According to r²SCAN + spin-orbit coupling, B$_6$BaF$_2$O$_{24}$Si$_3$Y$_6$ [P3m1] has a spin splitting of the valence band of 0.00 meV and a SOC-induced conduction-band spin splitting of 0.00 meV.

According to r2SCAN, O$_6$PoPtRa [P312] has an in-plane (ab) electron effective mass of 1.6 m_0 and a m$_e$* along c of 0.82 m_0.

At the r2SCAN level, HfMo$_2$Ta$_6$ [C2/m] shows a bulk modulus of 197 GPa.

According to r²SCAN+rVV10, C$_{19}$H$_{14}$N$_4$OS [P$\bar{1}$] has an avg. Bader vol. (C) of 10.0 Å^3, an avg. Bader vol. (H) of 6.3 Å^3, an avg. Bader vol. (O) of 16.9 Å^3, an avg. Bader vol. (N) of 14.1 Å^3 and an avg. Bader vol. (S) of 27.1 Å^3.

At the r2SCAN level, RhCu2 [P-3m1] shows a largest local spin moment inside an integration sphere of 0.29 μ_B.

At the r2SCAN level, AgCa$_2$Rh [P4/mmm] shows a zz component of the Ca electric-field-gradient tensor in its principal axis system of -0.16 ×10²¹ V/m², an EFG asymmetry parameter η at the Ca site of 0.00, a magnitude of C$_Q$(Ca) of 0.158 MHz, a frequency of the uppermost Ca NQR line of 0.034 MHz, a zz component of the Rh electric-field-gradient tensor in its principal axis system of 4.41 ×10²¹ V/m² and an EFG asymmetry parameter η at the Rh site of 0.00.

At the r2SCAN level, ordered Ba$_{0.5}$Ca$_{0.5}$Au$_2$ [P6/mmm] shows a resistivity–mean free path product along the worst axis of 41.1 ×10⁻¹⁶ Ω m².

According to r2SCAN, AlSn$_3$Zr$_2$ [Amm2] has a resistivity–mean free path product along the worst axis of 40.3 ×10⁻¹⁶ Ω m².

According to r²SCAN+rVV10, HgPuSnCl6 [P312] has an in-plane (ab) electron effective mass of 4.0 m_0 and a m$_e$* along c of 2.0 m_0.

According to r²SCAN + spin-orbit coupling, Rb$_2$S$_4$Te [C2/m] has a r2SCAN+SOC band gap of 1.77 eV.

At the r2SCAN level, BaWN3 [C2/m] shows a stiffness matrix element C$_{11}$ of 160 GPa, a stiffness matrix element C$_{12}$ of 94.9 GPa, a stiffness matrix element C$_{13}$ of 73.4 GPa, a stiffness matrix element C$_{22}$ of 187 GPa, a stiffness matrix element C$_{23}$ of 102 GPa and a stiffness matrix element C$_{33}$ of 153 GPa.

At the r2SCAN level, ordered ScIn$_{0.2}$Ga$_{0.8}$ [P4/mmm] shows a Sc 3d electron count per atom (filled states) of 1.9, a centroid of the occupied Sc 3d PDOS (E$_F$ = 0) of -1.95 eV, an In 5s electron count per atom (filled states) of 1.2, a centroid of the occupied In 5s PDOS (E$_F$ = 0) of -6.14 eV, an In 5p electron count per atom (filled states) of 2.4 and a centroid of the occupied In 5p PDOS (E$_F$ = 0) of -2.80 eV.

According to r²SCAN+rVV10, AgGdI$_6$Tl$_2$ [P$\bar{3}$] has a magnetic moment on the gadolinium atom of 7.01 μ_B.

At the r²SCAN+rVV10 level, C18H12 [C2/c] shows a ⟨q$_{Bader}$⟩(C) of -0.04 e and a ⟨q$_{Bader}$⟩(H) of 0.05 e.

According to r²SCAN + spin-orbit coupling, CrLaMoO$_6$ [P$\bar{3}$1c] has a MAE per unit volume of 0.075 MJ/m³, a magnetocrystalline anisotropy (MCA) of 0.056 meV per magnetic atom, a magnetocrystalline anisotropy field μ₀H_A of 0.64 T, a κ (magnetic hardness) of 1.04, a BH_max limit of 17 kJ/m³ and a spin contribution to the magnetization of 0.30 T.

At the r²SCAN+rVV10 shifted to the HSE06 gap level, C$_9$H$_{14}$O$_3$ [P$\bar{1}$] shows a n(0) of 1.64, an ε$_{inf}$ of 2.69, a real part of the complex refractive index at 589 nm of 1.67, a Δn(λ → ∞) of 0.250, a birefringence value (Δn) at λ = 589 nm of 0.285 and an Abbe no. of 36.

According to r2SCAN, Sr3RhZn3 [C2/m] has an E$_f$ of -0.30 eV atom⁻¹.

According to r2SCAN, PrCuS₂ [P2₁/c] has a minimum copper–sulfur bond distance d$_{min}$ of 2.33 Å and a minimum praseodymium–sulfur bond distance d$_{min}$ of 2.85 Å.

According to r2SCAN, ordered NiSe$_{0.75}$S$_{0.25}$ [Pmn2$_1$] has a mean atomic volume of 16.4 A^3/atom.

According to r2SCAN, AgCdF₄ [I4/mcm] has a mean atomic volume of 13.3 A^3/atom.

At the r2SCAN level, Ag$_4$ScY [C2/m] shows a stiffness matrix element C$_{44}$ of 64.8 GPa, a stiffness matrix element C$_{55}$ of 37.9 GPa, a stiffness matrix element C$_{66}$ of 44.6 GPa, a stiffness matrix element C$_{15}$ of 4.6 GPa, a stiffness matrix element C$_{25}$ of -7.3 GPa and a stiffness matrix element C$_{35}$ of 9.8 GPa.

According to r2SCAN, Pd2AuSn2 [P-3m1] has a Fermi-level DOS including spin-orbit effects of 0.27 per eV per atom.

According to r²SCAN+rVV10, NaTlCdTe2 [C2/m] has a zz component of the Na electric-field-gradient tensor in its principal axis system of -0.49 ×10²¹ V/m², an EFG asymmetry parameter η at the Na site of 0.52, a magnitude of C$_Q$(Na) of 1.24 MHz, a frequency of the uppermost Na NQR line of 0.649 MHz, a zz component of the Tl electric-field-gradient tensor in its principal axis system of 1.19 ×10²¹ V/m² and an EFG asymmetry parameter η at the Tl site of 0.70.

At the r2SCAN level, Co$_{24}$Mn$_5$ [I$\bar{4}$3m] shows an avg. Bader vol. (Mn) of 10.8 Å^3 and an avg. Bader vol. (Co) of 11.5 Å^3.